First-principles data

Compound; Space group; Method; Mean distance from the Ta site to its 8 nearest neighbours [Å]
Ta₄W; C2/m; r²SCAN; 2.844